Simulation summary

crystal & symmetry & system & functional & remark & substitution energy [eV] \\
\hline
ZrCoNiSn & F-43m & substitutional Fe on the Co site ($\mathrm{Fe_{Co}}$), 1 in 8 & r2SCAN+rVV10 & doubtful: the cells may be in different spin or electronic states, so their differences needn't come from the stated change & -1.8 \\